formula & symmetry & case & functional & remark & result \\
\hline
SbS & No. 164 & (0001)-plane biaxial strain: +0.5% & vdW-DF3-opt2 & - & E$_{strain}$ 0.353 meV per atom; mean biaxial stress (tension positive) 0.450 GPa \\
ordered Hf$_{0.5}$Ti$_{0.5}$Ag$_5$ & No. 139 & -1% axial strain in the [001] direction & MACE-MPA-0 (machine-learned potential) & - & E$_{strain}$ 0.190 meV per atom; stress along the uniaxial loading direction (positive for tension) -0.338 GPa \\
TiZr$_2$C$_2$ & No. 71 & (001)-plane biaxial strain: +2% & PET-OMat-S (machine-learned potential) & - & E$_{strain}$ 12.74 meV per atom; mean biaxial stress (tension positive) 6.604 GPa \\
BaHfSb$_2$O$_8$ & No. 12 & (001)-plane biaxial strain: -1.5% & r²SCAN & - & E$_{strain}$ 2.816 meV per atom; mean biaxial stress (tension positive) -1.555 GPa \\
FePtNi$_4$ & No. 65 & (100)-plane biaxial strain: +1.5% & EAM (force field) & - & E$_{strain}$ 2.420 meV per atom; mean biaxial stress (tension positive) 2.168 GPa \\
Y$_2$AgCd & No. 123 & (001)-plane biaxial strain: +3.6% & GGA-PBEsol & doubtful & E$_{strain}$ 14.56 meV per atom \\
ScInS$_2$ & No. 194 & (10-10)-plane biaxial strain: +0.5% & PET-OMAD-S (machine-learned potential) & - & E$_{strain}$ 0.363 meV per atom; mean biaxial stress (tension positive) 0.549 GPa \\
Ag$_2$CuAl$_4$ & No. 160 & (0001)-plane biaxial strain: -2% & HSE & - & E$_{strain}$ 7.716 meV per atom; mean biaxial stress (tension positive) -3.908 GPa \\
Hg$_3$SeTe$_2$ & No. 119 & [100]–[001] shear strain: +3.6% & MS2 & - & E$_{strain}$ 2.596 meV per atom; shearing stress 0.723 GPa \\
HfZrI4Cl2 & C2 & +1% biaxial strain in the (001) plane & r2SCAN+D3(BJ) & - & E$_{strain}$ 0.177 meV per atom; mean biaxial stress (tension positive) 0.186 GPa \\
ordered Ge$_{0.375}$Sn$_{0.375}$Si$_{0.25}$ & No. 8 & (001) in-plane biaxial strain of +1.5%, no out-of-plane cell relaxation & MACE-MPA-0 (machine-learned potential) & - & E$_{strain}$ 4.195 meV per atom; mean biaxial stress (tension positive) 1.605 GPa \\
Y4Au3Zn & P4/mmm & -2% biaxial strain in the (001) plane & HSE & doubtful & E$_{strain}$ 8.839 meV per atom \\
ordered GaP$_{0.2}$As$_{0.8}$ & No. 44 & (001)-plane biaxial strain: +1.5% & r²SCAN & - & E$_{strain}$ 3.799 meV per atom; mean biaxial stress (tension positive) 1.845 GPa \\
OsReO$_6$ & - & 2D form, +1.6% in-plane biaxial strain & GGA-PBEsol & doubtful: two programs disagree under PBEsol & E$_{strain}$ 9.155 meV per atom \\
Ti & P6/mmm & +2.4% shear strain between [11-20] and [1-100] & PET-OMat-S (machine-learned potential) & - & E$_{strain}$ 1.666 meV per atom; shearing stress 1.336 GPa \\
orthorhombic NiGe & Pnma & +2% biaxial strain in the (001) plane, other dimensions held & PET-OMAD-S (machine-learned potential) & - & E$_{strain}$ 10.90 meV per atom; mean biaxial stress (tension positive) 6.329 GPa \\